Calculated properties

* bare W(110) versus 4H-SiC(0001), with one H on each top Si atom, initial uptake of tetrakis(dimethylamido)hafnium after the inhibitor aniline (100 Pa; a full layer wherever it stays), precursor pressure of 10 Pa: transition-state theory on optB88-vdW//r²SCAN+rVV10 (no better than guessing on published processes) (remark: r2SCAN+rVV10 missed its lab check on sticking probabilities; first steps on ideal surfaces, not a film's selectivity; this approach missed its lab check on selectivity; uptake on H-terminated SiC is rough; uptake on W(110) is rough) log10 of the uptake rate on W(110) over that on H-terminated SiC (150 °C) 8.2, log10 of the uptake rate on W(110) over that on H-terminated SiC (250 °C) 6.4, log10 of the uptake rate on W(110) over that on H-terminated SiC (350 °C) 5.1